compound, system, functional, remark, free-surface segregation energy from a substitutional site in bulk Ir (negative if bound) (solute left where the cleavage finds it) [eV]
Si at a Σ = 5 (001) twist boundary in fcc Ir, Γ = 1/0.74 atoms/nm², r²SCAN, not checked against measurements, -1.34